C28H24N2S2 (space group P-1); r2SCAN+rVV10; cell volume per atom 9.8 Å³ per atom
O11Sb2Sr6 (space group P1); DFT (r2SCAN); cell volume per atom 15.5 Å³ per atom
C30H20Cd3N14S12 (space group P-1); r2SCAN+rVV10; energy separation between the two highest valence bands 0.05 eV
InPd5Zn2 (space group Pbam); DFT (r2SCAN); Drude plasma energy ħΩ_p 4.54 eV; √⟨v_F²⟩ 7.10 ×10⁵ m/s; ρ0λ product 18.0 ×10⁻¹⁶ Ω m²; minimum plasma frequency 4.21 eV; maximum plasma energy ħω_p 5.08 eV; ρ × λ (best axis) 15.7 ×10⁻¹⁶ Ω m²
PdSb2Th6 (space group P-62m); r2SCAN+rVV10; reflectance at a wavelength of 450 nm 57 %; reflectance at a wavelength of 550 nm 67 %; reflectance at a wavelength of 633 nm 70 %; reflectance at a wavelength of 650 nm 70 %
Hf3TaN2 (space group Cmcm); DFT (r2SCAN); Drude plasma energy ħΩ_p 4.14 eV; √⟨v_F²⟩ 5.30 ×10⁵ m/s; ρ0λ product 15.7 ×10⁻¹⁶ Ω m²; minimum plasma frequency 3.18 eV; maximum plasma energy ħω_p 5.55 eV; ρ × λ (best axis) 8.78 ×10⁻¹⁶ Ω m²
C4H11GaN2S2 (space group P21/c); r2SCAN+rVV10; K0 21 GPa
Li2NpTe4Y (space group P2/m); r2SCAN+rVV10; first-neighbor distance r(Li–Te) 3.02 Å; first-neighbor distance r(Y–Te) 3.08 Å; first-neighbor distance r(Np–Te) 3.13 Å